Calculated properties

Al4As2O9 in Pbam, (010) surface by r²SCAN => surface energy σ 0.67 J m-2
CdInAlTe₄ in I4̄, #82 by AMSET without the carriers' screening of phonons (r2SCAN's bands fitted to HSE06's, with spin-orbit coupling) => AMSET electron drift mobility at T = 900 K 17 cm² V⁻¹ s⁻¹, AMSET power factor at 900 K and optimal electron doping 14.9 μW/(cm K²), thermoelectric power from AMSET for 10¹⁹ electrons/cm³ at 900 K -430 μV K⁻¹, peak n-type ZT at 900 K with an assumed lattice thermal conductivity 0.84, electron mobility μe at 900 K along the second-highest-mobility axis (AMSET) 22 cm² V⁻¹ s⁻¹, Fröhlich scattering rate for electrons in the pristine material at 900 K 174.6 per ps
BaCuGe in P6̄m2, #187 by r²SCAN => root mean square Fermi velocity 5.06 10⁵ m/s, plasma frequency for light polarized along a 5.07 eV, plasma frequency along the b axis 5.07 eV, plasma frequency ωp along c 1.41 eV
LaCeN₂ in R3̄m, #166 by r²SCAN => shear modulus μ 73 GPa, modulus of elasticity 183 GPa
Zr12Tl3Sn in Pmmm, (101) surface by r²SCAN => E_vac − EF 3.89 eV
ordered TbTe₀.₂₅S₀.₇₅ in P6₃/mmc, #194, (202̄3) facet by r2SCAN+rVV10 => surface energy σ 1.18 J m-2
CaCl2-type platinic oxide by r2SCAN, from the elastic constants => longitudinal sound velocity vl (polycrystalline average) 5.61 km s⁻¹, vt (polycrystal) 2.91 km s⁻¹, Debye characteristic temperature from elastic data 429 K
Sm₃NiSi₂ in Pnma, #62, (001) facet by r²SCAN => surface energy σ 1.14 J m-2
BaPd2As2 in P4/mmm by r²SCAN => shear modulus μ 29 GPa, modulus of elasticity 76 GPa
Ho₂Mo₂C₃ in C2/m, #12 by r2SCAN, with independent particles => film k at 193 nm 2.02, n_film(193 nm) 1.72, layer thickness d (OD = 3, λ = 193 nm) 53 nm
BaIrGa₃ in Imma, #74 by r²SCAN => theoretical electronic band gap 0.00 eV
EuGd₂Te₄ in P2/m, #10 by Boltzmann equation in r2SCAN => wave-like tunneling fraction of the lattice thermal conductivity at room temperature calculated with r2SCAN 2.76 %, r2SCAN average phonon linewidth-to-frequency ratio at room temperature 1.0 %
LaSc3Te6 in P21/m, (30-1) surface by r²SCAN => ionization potential (IP) 5.42 eV
Hf₂ZnC in Cmcm, #63, (150) facet by r²SCAN => surface energy σ 1.89 J m-2
Cu₃PTe₄ in Pmn2₁, #31 by r2SCAN+rVV10 => formation energy per atom -0.01 eV per atom
YMgCu₄ in F4̄3m, #216 by r²SCAN => atomic volume 15.3 Å³/atom
4H-barium rhodate in P6₃/mmc, #194, (101̄0) facet by r²SCAN => surface energy σ 0.93 J m-2
stillwellite-type lead borophosphate by r2SCANh => magnetization M 0.00 μB per atom
Y2PS in R-3m by r²SCAN => B0 92 GPa
In₂GeTe in I4̄2d, #122, start: r²SCAN by G₀W₀@r2SCAN => smallest direct energy gap from single-shot GW with r²SCAN orbitals and eigenvalues 0.44 eV, r2SCAN-based G0W0 direct–fundamental gap difference 0.00 eV
Ba₄Pt₃O₉ in P1, #1 by r²SCAN => formation energy per atom -1.93 eV per atom
Cu2SiSe3 in Cc by r2SCAN+D4 => shear modulus μ 32 GPa, modulus of elasticity 84 GPa
ordered Mg₀.₈Cd₀.₂Te in P3m1, #156 by r²SCAN => κL along the highest-κ direction at room temperature (r2SCAN, BTE) 7.73 W/(m K)
AgFeCl₅ in C2/c, #15, (11̄0) facet by r2SCAN+rVV10 => surface energy σ 0.16 J m-2
NbVGeC in P3̄m1, #164 by r²SCAN => ρ(300 K) for 8 nm × 8 nm wire (r2SCAN, SOC-corrected where applicable) 42.1 uOhm cm, Drude momentum relaxation time of electrons at room temperature in r2SCAN, with any spin-orbit coupling correction included 8.6 fs, phonon-limited resistivity at 77 K from the Ziman formula (r2SCAN, including any spin-orbit correction) 2.92 uOhm cm, Drude plasma frequency from r2SCAN, SOC-corrected where applicable 4.32 eV, temperature coefficient of the phonon-limited resistivity at room temperature (r2SCAN, with any spin-orbit correction) 0.426 % per K, ratio of worst-direction to best-direction resistivity in r2SCAN, after any SOC correction 1.49
CuCd2InSe4 in I-42m by r2SCAN+rVV10 => formation energy per atom -0.62 eV per atom
Hg₂ZnS₃ in Imm2, #44 by a fit to the RPA's screening (on r2SCAN's bands) => inverse screening length 1.23 Å⁻¹
MgNiAl₃ in P2₁/m, #11 by r²SCAN => formation energy per atom -0.30 eV per atom
ZnInAsSe in R3m by r2SCAN+rVV10 => κL along the highest-κ direction at room temperature (r2SCAN, BTE) 10.63 W/(m K)
Y₃In₅ in Cmcm, #63 by isotropic Eliashberg theory in PBEsol => isotropic Eliashberg Tc 0.0 K
Zr₅O₂N₅ in C2/m, #12 by r²SCAN => minimum over directions of the r2SCAN phonon-limited resistivity ρ at room temperature 26.27 uOhm cm
Ag₃Al₄ in R3̄m, #166 by LDA => magnetization M 0.00 μB per atom